stannite Cu₂CdSnSe₄ (space group I4̄2m), -3.6% biaxial strain in the (100) plane, other dimensions held by r2SCAN (remark: doubtful: the gap is so narrow that the bands may be crossed or inverted) -> calculated bandgap energy 0.1 eV [measured: unstrained Cu2CdSnSe4 (stannite, I-42m): band gap 0.9 eV (298 K)]
BaSnO₃ (space group R3̄c), on the lattice of PbSnO3 by GW (G₀W₀@PBE) -> calculated bandgap energy 3.0 eV [measured: unstrained BaSnO3 (perovskite, Pm-3m): band gap 3.0 eV (approximate)]
Hg₄SnSe₃Te₂ (space group R3m) by TM -> calculated bandgap energy 0.0 eV
ScNiF₆ (space group P1̄), on the lattice of ScPtF6 by PBEsol (remark: doubtful: the cell isn't fully relaxed) -> calculated bandgap energy 0.0 eV
Co₃Si₂ (space group R3̄m) by HSE06 -> calculated bandgap energy 0.0 eV
BaAg₂SiS₂Te₂ (space group C2), +1.6% biaxial strain in the (001) plane by WC -> calculated bandgap energy 0.8 eV
Sn₃ZnO₄ (space group Amm2), -2% biaxial strain in the (001) plane by mBJ -> calculated bandgap energy 1.3 eV
Rb₂NaTa₃O₉ (space group P3̄m1) by DD-r²SCANH -> calculated bandgap energy 4.1 eV